formula; system; method; remark; result
TiN (100), bare; "(2,4-dimethylpentadienyl)(ethylcyclopentadienyl)ruthenium adsorbed on a full inhibitor layer of acetylacetone (enol) (bound by Hacac → C5H7O2* + ½ H2; 3.4 per nm²), less one molecule per cell,, 1.78 nm² cell"; r²SCAN+rVV10; "not checked against measurements; its electronic state is in doubt"; E_ads of the molecule (negative = bound) -0.60 eV
amorphous Si3N4 with 4.3 NH2 and 4.3 NH per nm²; "reaction N-H* + Ru(EtCp)2 → N-Ru(EtCp)* + EtCpH (Ru(EtCp)2 = bis(ethylcyclopentadienyl)ruthenium) at a full inhibitor layer of butylamine (bound by BuNH2 → C4H11N*; 1.7 per nm²), 1.16 nm² cell, gas at 10 Pa"; transition-state theory on rev-vdW-DF2//r²SCAN+rVV10; "not checked against measurements; its edge-sharing tetrahedra may be unusually reactive; one patch of a glass that a learned potential made; the slab has a lower form; with estimated vibrations"; "Arrhenius desorption energy E_des of the gaseous product, T = 250 °C 0.78 eV; base-10 logarithm of the product desorption rate constant in s⁻¹ at 250 °C 10.9"